| compound | system | theory | remark | result |
|---|---|---|---|---|
| self-trapped holes (a peroxide at charge +2) in amorphous In-Ga-Zn oxide (In:Ga:Zn = 1:3:6) | on atoms within a few Å of an O site at the top of the valence band, originally bonded to Zn at 1.93 Å, Zn at 2.02 Å, Zn at 2.03 Å, Zn at 2.13 Å | HSE06 (relaxed in HSE06) | a learned potential made the glass; not checked against measurements, and a related check on crystals missed; one site in one model; includes a lasting rearrangement of the glass; a lower form of another sort isn't counted | correlation energy U -0.90 eV |
| oxygen interstitial (O_i) in low-density amorphous InGaZnO4, density 5.53 g/cc | at a site where it rests at charge 0 as a peroxide ion, with O bonded to Zn at 2.05 Å, Zn at 2.05 Å, Zn at 2.35 Å, and O bonded to Zn at 2.14 Å, In at 2.20 Å, In at 2.26 Å | HSE06 (relaxed in HSE06) | a learned potential made the glass; not checked against measurements, and a related check on crystals missed; one site in one model | correlation energy U -0.44 eV |
| vacant Si site near the boundary between Si4O5N2 and a Si(001) substrate | Si side of interface 2, 8.9 Å in, site bound to 4 Si | TASK | one site in one model; a nearby site is lower; a lower state of another sort isn't counted; a broken-symmetry spin state; the same calculation in HSE06 missed its lab check | effective correlation energy U_eff at charge state +1 0.16 eV; effective correlation energy U_eff at charge state 0 0.73 eV |
| interstitial H near the Si3N4/GaN interfaces on both polar faces | 5.4 Å into the GaN from interface 2, the N face, (000-1), of GaN against Si3N4, bonded to 1 Ga + 1 N at charge +1, bonded to 3 Ga at charge -1 | DFT-HSE06 | one site in one model; the H stays a proton, with its electrons on the stack's own atoms; this method missed its lab check | effective correlation energy U_eff at charge state 0 -1.63 eV |
| peroxide defect formed by hole self-trapping (charge state +2) in amorphous In-Ga-Zn-O (In:Ga:Zn = 2:3:1) | in a few-Å radius around an O site at the VB edge, original nearest neighbors Zn 1.92 Å, Zn 1.94 Å, In 2.02 Å | DFT-HSE06 | a learned potential made the glass; not checked against measurements, and a related check on crystals missed; a single hole may be bound too weakly; one site in one model | correlation energy U -0.39 eV |
| an N vacancy near the interface of SiO2 on Si3N4 | 3.1 Å into the amorphous Si3N4 from interface 1, at a site bonded to 3 Si | DFT-r2SCAN | one site in one model; a nearby site is lower; a lower state of another sort isn't counted; not converged with the cell's size; the same calculation in HSE06 missed its lab check | effective correlation energy U_eff at charge state -2 -1.22 eV; effective correlation energy U_eff at charge state -3 1.30 eV |
| Si dangling bond back-bonded to two Si and one O near the interface of the Hf0.5Zr0.5O2/SiO2/Si(001) stack | distance from interface 1 0.6 Å, within Si, upper (001) face adjoining SiO2 | DFT-r2SCAN | one site in one model; the same calculation in HSE06 failed its lab check | effective correlation energy U_eff at charge state 0 0.95 eV |
| an O vacancy near the interface of HfO2/SiO2 on Si(110) | 0.6 Å into the amorphous SiO2 from interface 2, the first interface of SiO2 with HfO2, at a site bonded to 2 Hf + 1 Si | DFT-r2SCAN | one site in one model; not converged with the cell's size; the same calculation in HSE06 missed its lab check | effective correlation energy U_eff at charge state +1 -0.82 eV |